DFT results

According to hybrid DFT (HSE06), neutral zinc on the magnesium site (Zn_Mg) (next to 2 Ba, 9 Mg and 1 Zn) in BaMg11Zn (P-1) (26-atom supercell, referenced to the pure elements) (remark: doubtful: it includes the strain energy of another functional's geometry) has a formation energy of -0.05 eV.
At the vdW-DF2 level, a neutral germanium monovacancy (V_Ge) (4-fold site) in TiCoGe2 (P4/nmm) (32-atom supercell) shows an average DOS within approximately ±0.4 eV of the Fermi level of 0.685 states/eV per atom.